Calculated properties

Au$_{6}$KSb$_{2}$ [P4/mmm]
functional: r²SCAN
compression modulus: 43 GPa

Bi$_{2}$RuHf$_{2}$ [I4/mmm]
functional: r²SCAN
V/N: 24.5 Å3/atom

MgCu$_{2}$Cs$_{2}$I$_{6}$ (0 0 1) surface [P2$_{1}$/m]
functional: r2SCAN+rVV10
γ$_{surf}$: 0.17 J m⁻²

Pt$_{3}$Ir$_{2}$RhOsNi$_{2}$Co [P4mm]
functional: PBEsol
compression modulus: 295 GPa